Crystal; Symmetry; Case; Functional; Remark; Result
MgAl₂SiN₄; No. 31; temperature: 300; DFT (r2SCAN); -; lattice thermal conductivity along c at 300 K by the Boltzmann equation in r2SCAN 107.44 W/(m K)
AgSn₂Sb₃; No. 164; -; r2SCAN, for the best-conducting or the mean polarisation; -; energy of the lowest plasmon for the best-conducting or the mean polarisation 15.70 eV
Ag₂SiO₃(110) surface; No. 36; -; DFT (r2SCAN); -; surface energy 0.60 J/m²
Sc3AsTe2; C2/m; -; DFT (r2SCAN); -; "ratio of the second-greatest to the greatest of the three principal plasma energies 0.97; share of sunlight that a flat surface absorbs 61 %; transmittance of daylight through a film 10 nm thick 53 %; plasmonic quality −ε1/ε2 at 633 nm 0.00; reflectance at 633 nm 27 %; contrast of the reflectance between polarisations at 633 nm 4 points"
W₂SiB₂; No. 65; -; DFT (r2SCAN); -; volume 10.7 Å³ per atom
Y₃Pd₂Zn₉(012) surface; No. 71; -; DFT (r2SCAN); -; surface energy 1.29 J/m²
Er₃AsS₂; No. 164; -; DFT (r2SCAN); -; bulk modulus 100 GPa
MgV₃O₇; No. 62; -; hybrid DFT (HSE06); -; "free path beyond which half of the heat is carried at 300 K by the Boltzmann equation in HSE06 8.2 nm; share of the heat-carrying phonons' scattering that is by four-phonon collisions at 300 K by the Boltzmann equation in HSE06 17.7 %"
Zr5In2C3; R-3m; -; linear response in r2SCAN; -; electron-phonon coupling λ 0.204
CaCoTi(AsO₄)₃; No. 161; -; r2SCAN+U; -; "largest atomic moment 3.04 μB; magnetisation 0.00 T; lead of parallel spins over the best other order -35 meV per magnetic atom"
Na₆CaBr₈; No. 225; -; hybrid DFT (HSE06); -; "calculated least direct gap 5.46 eV; density 3.11 g/cm³; energy above competing phases -1 meV/atom"
SmMoO₄F(10-2) surface; No. 14; -; DFT (r2SCAN); 4f levels left out; ionization energy 7.86 eV
ThRu₂Si₂; No. 139; -; DFT (r2SCAN); -; bulk modulus 175 GPa
SrSnTeO₆; No. 149; -; hybrid DFT (HSE06); -; formation energy -1.81 eV per atom
Nb₄Ni₄Si₇; No. 139; -; DFT (r2SCAN); -; "density 6.80 g/cm³; energy above competing phases -9 meV/atom; cohesive energy 5.77 eV/atom; states at Fermi level 0.43 per eV per atom"
Lu6Te2S; P21/c; (110) surface; DFT (r2SCAN); -; surface energy 0.94 J/m²